Calculations on a freestanding (101)-oriented HfO$_{2}$ thin film 8 cation layers thick, cut from the ferroelectric orthorhombic Pca2_1 phase (polar axis along c, N substituted for O on the positive face and F for O on the negative face, 1 of each per 36 Å² cell) with r²SCAN+rVV10 (remark: not checked against measurements) yield a mean bond length of N bound to 4 cations (inside the film) of 2.14 Å and a mean Bader charge of N bound to 4 cations (inside the film) of -1.65 e.

Calculations on gaseous BCl2(NHtBu) (name: (tert-butylamino)dichloroborane) with ωB97M-V without VV10//ωB97X-D3(BJ) (remark: not checked against measurements) yield a mean static electronic polarizability of 14.9 Å³.

Calculations on a tin–oxygen defect pair (Sn$_{\mathrm{In}}$–O$_{\mathrm{i}}$) in InGaZnO$_{4}$ (IGZO) [No. 10] (Ga and Zn ordered in rows, charge +1, on the In site with 6 O at 2.15 to 2.21 Å and the O site with 1 Ga at 1.94 Å and 3 In at 2.21 to 2.23 Å, atom: O with 1 O at 1.45 Å, 1 Ga at 1.91 Å and 1 In at 2.18 Å, part of the defect) with HSE06 ΔSCF on r²SCAN geometries (remark: such values missed their lab check) yield a core-level O 1s binding-energy shift (relative to the mean over O's sites in the perfect crystal) of 2.37 eV.

Calculations on an unsupported (110) nanosheet comprising 6 cationic layers of t-Hf$_{0.5}$Zr$_{0.5}$O$_{2}$ (P42/nmc) (indexed using lattice parameters 3.6, 3.6 and 5.2 Å, alternating planes of hafnium and zirconium, uptake of 3 H$_{2}$O per 26 Å² cell on each face) with r²SCAN+rVV10 (remark: not checked against measurements; some molecules are loosely bound and turn easily; sensitive to the arrangement of H) yield a mean cation Bader charge in cation layer 1 (counted from the face with the higher vacuum level) of 2.71 e, a mean cation Bader charge in cation layer 2 (counted from the face with the higher vacuum level) of 2.67 e, a mean cation Bader charge in cation layer 3 (counted from the face with the higher vacuum level) of 2.68 e, a mean cation Bader charge in cation layer 4 (counted from the face with the higher vacuum level) of 2.68 e, a mean cation Bader charge in cation layer 5 (counted from the face with the higher vacuum level) of 2.67 e and a mean cation Bader charge in cation layer 6 (counted from the face with the higher vacuum level) of 2.71 e.

With RPA+rSE@PBEsol//r²SCAN+rVV10, we obtain for Si(100)-(2×1) with one H on each dimer atom and adsorbed NH$_{3}$ (molecular adsorption, coverage 0.85 nm⁻²) (remark: not checked against measurements) an adsorption energy (negative if bound) of -0.28 eV.

With PBE0-D3(BJ), we obtain for the gas-phase reaction WBr4 → WBr3 + Br (remark: not checked against measurements) a reaction enthalpy at 298 K of 313.0 kJ/mol and a reaction entropy at 298 K and 1 bar of 141 J/(mol K).

With r²SCAN+rVV10, we obtain for tricarbonyl(trimethylenemethane)ruthenium adsorbed on a full inhibitor layer of acetic acid (bound by AcOH + OH* → C2H3O2* + H2O; 5.4 per nm²) on amorphous Al2O3 with 7.2 OH per nm² (1.11 nm² cell) (remark: not checked against measurements; one patch of a glass that a learned potential made; the reference layer relaxed to a lower form; the slab has a lower form) a molecular adsorption energy (negative if bound) of -0.55 eV.

With HSE06, we obtain for antisite aluminum on the nitrogen sublattice (AlN) in wurtzite aluminum nitride (charge -1, spin 1/2, about Cs symmetry, nucleus: Al with 3 N at 1.87 to 1.91 Å and 1 Al at 2.27 Å, 2.27 Å from the atom with the most spin, mean of 2 alike) a quadrupole coupling eQVzz/h of ²⁷Al of 2.66 MHz, a field-gradient asymmetry η of 0.85, a net spin on the atom (in its Voronoi cell) of 0.158 electrons, a net s spin on the atom (in its PAW sphere) of 0.025 electrons, a net p spin on the atom (in its PAW sphere) of 0.052 electrons and a net d spin on the atom (in its PAW sphere) of 0.011 electrons.

With r2SCAN, we obtain for hydrogen at an interstitial site (H$_{\mathrm{i}}$) in Ni$_{2}$Al$_{3}$ intermetallic [No. 164] a relaxation volume (180-site supercell) of 2.1 Å³, a distance from the defect atom to the nearest Ni atom of 1.50 Å and a Bader charge of the H defect atom of -0.72 e.

Calculations on monolayer puckered GeS (free-standing) containing O_S with dielectric-dependent range-separated hybrid r²SCAN (remark: the defect holds the carrier little better than the perfect sheet does; an unsure charge correction; such values missed their lab check) yield a transition level above valence band (-1/-2) of 3.09 eV, a transition level below conduction band (-1/-2) of 0.37 eV and a transition level relative to the vacuum level (-1/-2) of -3.05 eV.

With scalar-relativistic ωB97M-V, we obtain for a pair of neutral Lu and W atoms in vacuum (lowest-energy state found, with respect to the isolated atoms) (remark: not checked against measurements; lacks spin-orbit coupling, which matters here) an interaction energy (1.1 Å apart) of 154.6 eV, an interaction energy (1.2 Å apart) of 94.66 eV, an interaction energy (1.3 Å apart) of 58.43 eV, an interaction energy (1.4 Å apart) of 35.63 eV, an interaction energy (1.5 Å apart) of 21.41 eV and an interaction energy (1.6 Å apart) of 12.70 eV.

With r²SCAN+rVV10//rev-vdW-DF2, we obtain for the C54-TiSi$_{2}$(111) surface step SiH$_{2}$Cl$_{2}$(a) → SiH$_{2}$Cl(a) + Cl(a) (Si-terminated, 3.7 N(CH$_{3}$)$_{2}$/nm² preadsorbed) (in-plane cell area 1.36 nm²) (remark: the same calculation in rev-vdW-DF2 missed its lab check on clean surfaces' barriers; the layer rearranges into a higher form than its reference, and a lower one may exist; it binds differently on the clean surface; the clean surface's value is doubtful) an energy of the transition state less that on the clean surface, both relative to the gas of 1.04 eV.